Simulation summary

| formula | space group | functional | calculated band gap [eV] |
|---|---|---|---|
| SrYTl2 | Fm-3m, No. 225 | DFT-PBEsol | 0.00 |
| defect chalcopyrite HgAl2Se4 | - | r2SCAN+rVV10 | 1.95 |